Calculated properties

[one-shot HSE06 on r2SCAN+rVV10 orbitals and geometries] substrate-free (001) film of beta-Ga2O3 (C2/m) made up of 6 cationic layers, indexed on a 12.2 × 3.0 × 5.8 Å cell, 2×1 cell, with 2 × (O replaced by NH) on each face per 37 Å² cell (remark: not checked against measurements; sensitive to the arrangement of H; the k-mesh can miss a band edge): ionisation energy (mean of both faces) = 6.66 eV, electron affinity (mean of both faces) = 4.03 eV, computed band gap (counting any surface states) = 2.62 eV
[ωB97M-V//r2SCAN+rVV10] 4H-SiC(11-20) covered with H, reaction SiH2(g) + H* → SiH3* (insertion in a surface bond) at a surface Si atom, 1.07 nm² surface cell (remark: not checked against measurements; a structure isn't fully relaxed): adsorption energy before reaction (negative if bound) = -0.86 eV, reaction energy (from the separated reactants to the product) = -2.36 eV
[PBE0-D3(BJ)//ωB97X-D3(BJ)] gas-phase dissociative electron attachment e⁻ + BMe2(SiCl3) → BMe2⁻ + SiCl3 (remark: not checked against measurements): thermochemical threshold energy at 0 K = 3.81 eV
[r2SCAN with semicore states] InGaZnO4 quenched into the amorphous state at 3 K ps⁻¹, O atom (bonded to 2 Ga and 2 Zn at 1.90 to 2.18 Å), quenched structure 3, no defects (remark: such values missed their lab check; a learned potential made the glass): quadrupole coupling C_Q of ¹⁷O = 3.99 MHz
[PBE0-D3(BJ)/SMD//B3LYP-D4] oxidation of the Ge–H bond in the germanium cluster model GeH(GeH3)2-H by HO2⁻ in water, etchant conc. 1 M, single-step oxidation, 4 added explicit H₂O (remark: this method missed its lab check): Gibbs energy of the reactant complex relative to the separated reactants (25 °C) = 18.7 kJ/mol, Gibbs energy of the transition state relative to the separated reactants (Ge-O forms, H-O forms, Ge-H breaks and O-O breaks, 25 °C) = 104.5 kJ/mol, Gibbs energy of the product complex relative to the separated reactants (25 °C) = -334.8 kJ/mol
[ωB97M-V/SMD//B3LYP-D4] aq. HO2⁻ oxidation of SiH2(OH)-Ge(GeH3)3 (Si-Ge bond, cluster model for SiGe), multistep oxidation in 1 M etchant with 3 extra explicit solvent waters (remark: this method missed its lab check; ωB97M-V's barriers for Ge and SiGe are far above those from measured etch rates): gas-phase electronic part of the Gibbs energy barrier at 25 °C = 17.5 kJ/mol, continuum solvation part of the Gibbs energy barrier at 25 °C = 6.1 kJ/mol, zero-point part of the Gibbs energy barrier at 25 °C = 0.0 kJ/mol, thermal enthalpy part of the Gibbs energy barrier at 25 °C = -2.0 kJ/mol, entropic (-TΔS) part of the Gibbs energy barrier at 25 °C = 5.5 kJ/mol
[rev-vdW-DF2//r2SCAN+rVV10] otherwise bare Si(001)-2×1 with one Ge atom in the nearest like top site that isn't bonded to the site, reaction Cl* + H* → HCl(g) (recombinative desorption) at the two atoms of one dimer (Si-Cl and Si-H), 2.36 nm² surface cell (remark: r2SCAN+rVV10 missed its lab check on barriers; a lower path may exist; no saddle was found): activation barrier = 2.64 eV
[PBE0-D3(BJ)//ωB97X-D3(BJ)] gas-phase dissociative electron attachment e⁻ + BMe(NH2)2 → B(NH2)2⁻ + CH3 (remark: not checked against measurements): thermochemical threshold energy at 0 K = 4.44 eV
[r2SCAN+rVV10 on r2SCAN geometries] an extra Mo atom in hydrogenated amorphous silicon, with 10% H, Fermi level at mid-gap (remark: not checked against measurements; a learned potential made the glass; no lower charge was tried): most stable charge state = 0.00 e
[ωB97M-V//ωB97X-D3(BJ)] gas-phase reaction e + MoOCl(NH2) → MoCl(NH2) + O⁺ + 2e (remark: not checked against measurements; a ground state's spin is unsure): thermochemical threshold energy at 0 K = 20.21 eV
[r2SCAN+rVV10] HfCp(NMe2)3 adsorbed on bare Pt(111), associative (non-dissociative) adsorption at 0.94 nm⁻²: net Bader charge on the adsorbate = 0.63 e, work function change on adsorption = -2.45 eV
[transition-state theory on optB88-vdW//r2SCAN+rVV10] bare W(110) surface, tetrakis(dimethylamido)hafnium adsorbed on a full inhibitor layer of butylamine (bound by BuNH2 → C4H10N* + ½ H2; 6.1 per nm²), cell footprint 1.48 nm², gas pressure set to 10 Pa (remark: not checked against measurements; with estimated vibrations): log10 of the equilibrium fractional coverage by the intact molecule, ignoring reactions (250 °C) = -8.6
[HSE06-D3(BJ)//r2SCAN+rVV10] native cobalt oxide, modelled as wurtzite CoO(0001) with 5.7 bridging OH/nm², reaction O-H* + HfCp(OMe)3 → O-Hf(C5H5)(OMe)2* + MeOH (HfCp(OMe)3 = (cyclopentadienyl)trimethoxohafnium), 1.40 nm² supercell (remark: r2SCAN+rVV10 missed its lab check on barriers): transition-state energy (relative to the separated reactants) = -1.69 eV
[rev-vdW-DF2//r2SCAN+rVV10] amorphous Si3N4 with 4.3 NH2 and 4.3 NH per nm², reaction N-H* + Si(nBu)(OH)3 → N-Si(nBu)(OH)2* + H2O (Si(nBu)(OH)3 = butyltrihydroxysilane), 1.16 nm² cell (remark: r2SCAN+rVV10 missed its lab check on barriers; its edge-sharing tetrahedra may be unusually reactive; one patch of a glass that a learned potential made; the slab has a lower form): activation barrier (from the adsorbed state) = 1.49 eV, transition-state energy (relative to the separated reactants) = 0.18 eV
[PBEsol ΔSCF on r2SCAN geometries] zinc-blende BN, point defect N_B, charge +2, atom: B with 4 N at 1.54 to 1.63 Å, 2.6 Å from the defect (remark: such values missed their lab check, which had only other elements): core-level B 1s binding-energy shift (relative to the perfect crystal) = 1.57 eV
[rev-vdW-DF2] NiCp adsorbed on Al/Ni-terminated NiAl(110) precovered with 3.7 I per nm², 1.64 nm² cell: net Bader charge on the adsorbate = -0.55 e, work function change on adsorption = -0.06 eV, highest harmonic wavenumber of the adsorbate = 3146 cm-1